{"formula": "Ni4LiSb", "sg": "C2/m", "xc": "DFT-LDA", "formation energy per atom [eV/atom]": -0.13}
{"formula": "ScCu2", "sg": "P6/mmm", "xc": "r²SCAN-L", "formation energy per atom [eV/atom]": -0.19}
{"formula": "In3Al2P2Sb3", "sg": "R3m", "xc": "SCAN", "remark": "doubtful: it includes the strain energy of another functional's geometry", "formation energy per atom [eV/atom]": -0.21}
{"formula": "ordered W0.75Mo0.25", "sg": "R-3m", "xc": "PET-OMat-S (machine-learned potential)", "formation energy per atom [eV/atom]": -0.01}